Calculated properties

When an O atom (bonded to 3 In and 1 Zn; 3.89 Å from the defect) at an O vacancy holding one H (charge +1; as H on metal; the missing O was bonded to 3 In and 1 Zn; nearest metals In at 2.1 Å, In at 2.3 Å, Zn at 2.4 Å, In at 2.7 Å and Zn at 3.1 Å) in amorphous InGaZnO_x (In/Ga/Zn molar ratio 4/2/3) is calculated with DFT (r2SCAN) (remark: such values missed their lab check; a learned potential made the glass), the quadrupole coupling C_Q of ¹⁷O is -1.16 MHz and the field-gradient asymmetry η is 0.82.

We ran LAK on r²SCAN geometries on an O atom (bonded to 3 In and 1 Zn at 1.93 to 2.59 Å) in amorphous In-Zn oxide (In:Zn = 5:1) (defect-free, quenched sample 1) (remark: such values missed their lab check; a learned potential made the glass) and found that its quadrupole coupling C_Q of ¹⁷O is 3.25 MHz.

When an O atom (bonded to 1 In and 3 Zn at 1.94 to 2.12 Å) (the 2nd highest in coupling of 3 such) in amorphous In-Zn oxide (In:Zn = 1:2) (defect-free, quenched sample 1) is calculated with HSE06 on r²SCAN geometries (remark: such values missed their lab check; a learned potential made the glass; the sign means little, as η is near 1), the quadrupole coupling C_Q of ¹⁷O is -1.75 MHz.

When an O atom (bonded to 2 In, 1 Ga and 1 Zn; 3.10 Å from the defect) at an O vacancy holding one H (charge -1; as H on metal; the missing O was bonded to 1 In, 1 Ga and 2 Zn; nearest metals Zn at 1.7 Å, Ga at 2.0 Å, Zn at 2.3 Å, In at 2.5 Å and Zn at 3.2 Å) in amorphous InGaZnO4 of low density (4.75 g/cm³) is calculated with LAK on r²SCAN geometries (remark: such values missed their lab check; a learned potential made the glass; it may ionize in a larger cell; metals trap two of the electrons, and in HSE06 such forms are almost never as stable as charge +1), the quadrupole coupling C_Q of ¹⁷O is -2.45 MHz.